Calculated properties

compound & symmetry & method & result \\
\hline
Hf7AsO16 & P1 & HSE & computed Eg (with SOC) 3.84 eV \\
TiMnFe2Ni4Sb4 & P-42m & r²SCAN & maximum on-site magnetic moment 4.05 μ_B; magnetization 0.00 T; absolute spin polarisation at the Fermi level 0.00 %; magnetic energy difference ΔE = E_other − EFM (lowest-energy other order) -75 meV per magnetic atom \\
NaCa₃ZnAsSe₃ & No. 129 & r²SCAN+rVV10 & shear modulus G 34 GPa; tensile modulus 82 GPa \\
Ta2Te & P4/nmm & r²SCAN & volume 22.2 Å³/atom \\